DFT results

Within r2SCAN, Ga2AlAs2Sb (space group P3m1) is found to have a cell volume per atom of 24.8 Å3/atom.
Within HSE06@PBE, t-HfO₂ (+1.5% shear strain between [001] and [100]) is found to have a computed band gap of 6.47 eV. Experiment gives unstrained HfO2 (monoclinic, P21/c) a band gap of 5.7 eV.